Computed values

* carbon dangling bond with three silicon back bonds near the interface between SiO2 and the polar surfaces of 4H-SiC, 0.8 Å into the 4H-SiC from interface 2, the C face, (000-1), of 4H-SiC against SiO2, total charge 0, reaction: C-H + HF → C-F + H2: HSE06 hybrid DFT (remark: one path at one site in one model; more than one step, with one saddle converged; not checked against measurements) energy of the transition state relative to the neutral passivated site alone and HF in the gas 5.47 eV
* a Si dangling bond (backed by three O) near the interface of SiO2 on Si(001) (model 3), 3.6 Å into the amorphous SiO2 from interface 2, total charge 0, reaction: Si-H + HF → Si-F + H2: RPBE (remark: one path at one site in one model; more than one step, with one saddle converged; not checked against measurements) energy of the transition state relative to the neutral passivated site alone and HF in the gas 1.52 eV